DFT results

Ge2C (space group P3m1), at 4 GPa
functional: GFN1-xTB (tight binding)
volume per atom: 15.8 Å³ per atom

PdNi3 (space group Fm-3m), at 7.5 GPa
functional: DFT-PBE
volume per atom: 11.8 Å³ per atom